K2SbO3F (I4mm); GGA-PBEsol; conduction-band effective mass: 0.45 m_0